Computed values

H₂ adsorbate on the Ti-terminated face of bare TiN(111), adsorbed as the whole molecule, 1.08 per square nanometre | vdW-DF2 (remark: at best metastable, as a reacted form is lower in r2SCAN+rVV10) | shortest interfacial H-Ti bond, adsorbate H to substrate Ti 1.97 Å